1. TiHfGaAl (space group Pmmm): HSE06 lowest optical phonon at the zone centre (negative if imaginary) 143.0 cm⁻¹